Computed values

ordered In₀.₅Al₃.₅NP₃ in #25, uniaxially strained by +2.4% along [010]; DFT-r2SCAN; unit-cell parameter a: 3.711 angstrom; cell parameter along the b axis: 7.635 angstrom; c: 10.30 angstrom; density: 2.944 g/cm³; mean nearest-neighbour (NN) spacing: 2.181 angstrom; shortest Al nearest-neighbour distance: 1.997 angstrom
HfNb₆C₂N₅ in #44, at 8 gigapascals; DFT-r2SCAN; unit-cell parameter a: 3.126 angstrom; cell parameter along the b axis: 4.389 angstrom; c: 22.02 angstrom; density: 9.127 g/cm³; mean nearest-neighbour (NN) spacing: 2.182 angstrom; shortest C nearest-neighbour distance: 2.172 angstrom